formula & case & functional & remark & IR intensity per cell with the field normal to the surface [km/mol] \\
\hline
a-Al$_2$O$_3$ terminated by OH at an areal density of 7.2 nm⁻² & band of the bend of OH bonded to three Al (the lower in wavenumber of 2 such; one mode per cell), 1.1 nm² cell & r2SCAN+rVV10 & not checked against measurements; one small patch, and a learned potential made the glass & 26 \\
hydroxylated (101) face of α-cristobalite SiO$_2$ with 4.9 OH nm⁻² present as single silanols & band of the antisymmetric C-H stretch of CH3 bonded to Ga (4 modes per cell) at the reacting site after the step O-H* + GaMe3 → O-GaMe2* + CH4, 1.6 nm² cell & rev-vdW-DF2 & not checked against measurements; the product may have lower forms & 9.3 \\
otherwise H-covered Si(110) & band of the symmetric Si-H stretch of SiH3 bonded to Ge (one mode per cell) at the reacting site before the step SiH3* → SiH* + H2(g) (at two bonded surface atoms (Ge-SiH3 and Ge-H)), 1.3 nm² cell & PBEsol & not checked against measurements & 25 \\
H:Ge(001)-2×1 & band of the scissor of GeH2 bonded to two Ge (2 modes per cell) at the reacting site before the step H* + H* → H2(g) (with both atoms from the first of two neighbouring top atoms that aren't dimerised (GeH-H and GeH-H); each site atom also has an outer H), 2.6 nm² cell & r2SCAN+rVV10 & not checked against measurements; this method's intensities are noisy on Si and Ge, and weak ones by twofold or more & 23 \\
hydroxylated monoclinic HfO2(-111), with 2.3 terminal OH and 2.3 bridging OH per nm² & band of the O-H stretch of hydrogen-bonded OH bonded to two Hf (one mode per cell) at the reacting site before the step O-H* + O-HfCl3* → (O)2HfCl2* + HCl (earlier: HfCl4 binds at O-H and loses Cl as HCl), 1.3 nm² cell & r2SCAN+rVV10 & not checked against measurements & 28 \\
β-Si$_3$N$_4$(0001) surface terminated with 6.0 NH$_2$ and 6.0 NH per nm² & band of the antisymmetric Si-N stretch of NH bonded to two Si (one mode per cell) at the reacting site after the step N-H* + SiMe3(NMe2) → N-SiMe2(NMe2)* + CH4, 1.5 nm² cell & PBEsol & not checked against measurements; the product may have lower forms & 100 \\